formula & space group & theory & 400–700 nm absorption cross section per volume of a sphere in water in the small-particle limit [μm²/μm³] & 700–1350 nm absorption cross section per volume of a sphere in water in the small-particle limit [μm²/μm³] \\
\hline
CaRhGeSi2 & I4mm & r2SCAN & 17 & 5.0 \\
YNi2Al3 & P6/mmm & r2SCAN & 15 & 9.1 \\
Mg4FeRh5 & P4/mmm & r2SCAN & 18 & 6.1 \\
FeNi6Pd & P-6m2 & r2SCAN & 13 & 3.8 \\
Ru5InSi4 & P4/mmm & r2SCAN & 13 & 9.1 \\
Hf2GaAl & Amm2 & r2SCAN & 15 & 6.5 \\
CaLa2InO & P4/mmm & r²SCAN+rVV10 & 23 & 5.8 \\
Hf3Pd2Cu & P4/mmm & r2SCAN & 30 & 4.6 \\
LaYIr2P2O2 & P4mm & r2SCAN & 11 & 7.6 \\
Mn4ZnSiC2 & P-6m2 & r2SCAN & 13 & 4.9 \\
NbV2Co9 & P4/mmm & r2SCAN & 6.9 & 2.2 \\
LaRh3Si2 & P6/mmm & r2SCAN & 20 & 4.4 \\
CaPtZn2 & Cmcm & r2SCAN & 21 & 4.2 \\
Y5RhIn2 & Pbam & r2SCAN & 21 & 5.9 \\
BaAg3 & R-3m & r2SCAN & 37 & 6.1 \\
SrYTe2 & R-3m & r²SCAN+rVV10 & 7.3 & 25 \\